Computed values

When Pb on Mg's site in MgO (Fm-3m) (charge +1, spin 1/2, about Oh symmetry, nucleus: Mg with 6 O at 2.03 to 2.11 Å, 4.27 Å from the atom with the most spin, mean of 6 alike) is calculated with PBEsol on HSE06 geometries (remark: the isotropic part lacks core polarization), the A_iso(²⁵Mg) is -4.65 MHz and the anisotropic ²⁵Mg hyperfine coupling constant b (A∥ = a + 2b) is -0.39 MHz.